When Tl2Ba2AgO6 (space group I4/mmm) is calculated with r²SCAN, for the best-conducting or the mean polarisation, the threshold energy for interband transitions to give ε″ = 1 (most conductive or averaged polarisation) is 2.54 eV and the lowest plasmon energy ħω_p (highest-conductivity or averaged polarization) is 1.41 eV. When Li2MgF4 (space group Cmmm) is calculated with r²SCAN+U, the V/N is 10.1 Å3/atom.